B3LYP-D4/C-PCM with no outer waters gives [GaCl₂(OH)(H₂O)₂](aq) (trigonal bipyramidal, singlet) a Ga–Cl bond length of 2.228 Å, a Ga–OH bond length of 1.837 Å, a shortest gallium–water bond length of 2.135 Å and a Ga–H2O bond length (max) of 2.175 Å.
r2SCAN+rVV10 gives the reaction PH3 → PH2* + H* (opening one of the surface's Si-Ge bonds) on Si₀.₅Ge₀.₅(100)-(2×1):H (1 H per dimer atom) (1.22 nm² cell) (remark: not checked against measurements; one random arrangement of the alloy) an energy of the adsorbed products relative to the separated reactants of -0.25 eV.
rev-vdW-DF2 predicts that the band of the O-H stretch of OH bonded to Si (2 modes per cell) at the reacting site before the step O-H* + Si(nPr)Cl3 → O-Si(nPr)Cl2* + HCl on alpha-cristobalite SiO₂ (101) surface carrying 4.9 × 10¹⁴ single silanols/cm² (1.6 nm² cell) has a mean length of the bonds involved in the stretch of 0.976 Å.
rev-vdW-DF2//r2SCAN+rVV10 gives BMe3 adsorbed on hydroxylated anatase TiO2(001), with 4.7 terminal OH per nm² (coverage 0.78 per nm², intact) (remark: not checked against measurements; the real surface's reconstruction is left out) an adsorbate binding energy E_b (more negative = stronger binding) of -0.42 eV.
harmonic transition-state theory on optB88-vdW//rev-vdW-DF2 predicts that scission of surface-bound CCHCHCHCCHCHC into surface-bound CCHCHCHC and CHCHC on Rh(111) predosed with I to 3.0 atoms/nm² (1.01 nm² cell) (remark: the same calculation in rev-vdW-DF2 missed its lab check on clean surfaces' barriers) has a decadic logarithm of the forward rate coefficient in s⁻¹ at 200 °C of 2.5, a decadic logarithm of the forward rate coefficient in s⁻¹ at 300 °C of 4.6, a decadic logarithm of the forward rate coefficient in s⁻¹ at 400 °C of 6.0 and a log10 of the reverse reaction rate per site in s⁻¹ at unit coverages and 300 °C of -0.6.
ωB97M-V//ωB97X-D3(BJ) predicts that the gas-phase dissociative electron attachment e⁻ + Ga(MeCp) → Ga + MeCp⁻ (remark: not checked against measurements) has an E_th (thermochemical, 0 K) of 1.89 eV.
RPBE + transition-state theory with r2SCAN vibrations gives an extra Al atom adsorbed on the terminating Al/Ru layer of Os₂Al₃-type Ru₂Al₃(112) (ideal cut, lowest-energy termination) (remark: the same calculation in r2SCAN missed its lab check on pure metals' adatoms; a lower path may exist; this ideal face wouldn't be stable in equilibrium; uses lower magnetic states in which it wasn't relaxed) a log10 of the defect diffusion coefficient in cm²/s at 300 °C perpendicular to [1̄10] of -13.2.
r2SCAN + Boltzmann transport predicts that tantalum heminitride (Ta₂N) [P3̄m1, trigonal] (remark: this method missed its lab check) has an a-axis phonon-limited resistivity at 295 K of 22.4 μΩ·cm, a ρ_ph along the c axis at 295 K of 12.7 μΩ·cm and a phonon-limited electrical resistivity at 295 K, averaged over directions of 17.8 μΩ·cm.
B2GP-PLYP-D3(BJ)//ωB97X-D3(BJ) gives the gas-phase dissociative ionization e⁻ + In(NEtMe)2 → In(NEtMe)⁺ + NEtMe + 2 e⁻ (remark: not checked against measurements) an E_th (thermochemical, 0 K) of 7.43 eV.
LAK on r2SCAN geometries gives an O atom (bonded to 4 In; 3.55 Å from the defect) at interstitial H (charge -1; as a hydroxyl; nearest metals In at 2.6 Å, In at 2.6 Å, In at 2.8 Å, In at 2.9 Å and In at 3.0 Å) in a-In₂O₃ (remark: such values missed their lab check; a learned potential made the glass; it may ionize in a larger cell; metals trap two of the electrons, and in HSE06 such forms are almost never as stable as charge +1; includes a lasting rearrangement of the glass) a C_Q (e²qQ/h) of ¹⁷O of -3.03 MHz.
transition-state theory on r2SCAN+rVV10 gives C6H6 adsorbed on amorphous HfO2 with 6.7 OH per nm² (1.19 nm² cell) (remark: not checked against measurements; one patch of a glass that a learned potential made) an Arrhenius E_a for molecular desorption at 250 °C of 0.62 eV, a log10 of the desorption prefactor of the molecularly adsorbed species in s⁻¹ at 250 °C of 15.1, a log10 of the rate constant for non-dissociative desorption in s⁻¹ at 150 °C of 7.7, a log10 of the rate constant for non-dissociative desorption in s⁻¹ at 250 °C of 9.1, a log10 of the rate constant for non-dissociative desorption in s⁻¹ at 350 °C of 10.1 and a log10 of the rate constant for non-dissociative desorption in s⁻¹ at 450 °C of 10.7.
DFT-r2SCAN predicts that self-trapped holes (a peroxide at charge +2) in amorphous In-Zn oxide (In:Zn = 5:1) (on atoms within a few Å of an O site at the top of the valence band, originally bonded to Zn at 1.87 Å, Zn at 1.88 Å, In at 2.07 Å) (remark: a learned potential made the glass; not checked against measurements, and a related check on crystals missed; one site in one model; the holes would rather be in the valence band) has a (+2/0) transition level below the conduction band of 0.99 eV and a (+2/0) transition level above the valence band of -0.10 eV.